Computed values

AlInSbBi (space group #25); DFT (LDA); formation energy -0.01 eV per atom
ZnLiRbS2 (space group #119); DFT-PBEsol; formation energy -1.15 eV per atom
Ca2KRbSb2 (space group #99); DFT-HSE06; formation energy -0.90 eV per atom
AlAgSeTe (space group #24); PET-OMAD-S (machine-learned potential); formation energy -0.41 eV per atom
Au2TeS (space group #36); PET-OMAD-S (machine-learned potential); formation energy 0.10 eV per atom
GeTiN2O (space group I4mm); DFT-r2SCAN; formation energy -1.20 eV per atom
Cu3VSe3Te (space group R3m); DFT-PBEsol; formation energy -0.40 eV per atom
ScGe2SbSe2S3 (space group #8); DFT-r2SCAN; formation energy -0.71 eV per atom
TiHfSe4 (space group #10); DFT-PBEsol (remark: doubtful: it includes the strain energy of another functional's geometry); formation energy -1.24 eV per atom
Al2RhRu2Ti (space group #65); DFT-PBEsol; formation energy -0.84 eV per atom
InAlPAs (space group Pmm2); DFT-HSE06 (remark: doubtful: it includes the strain energy of another functional's geometry); formation energy -0.50 eV per atom
AgCuHf (space group #107); AM05; formation energy -0.06 eV per atom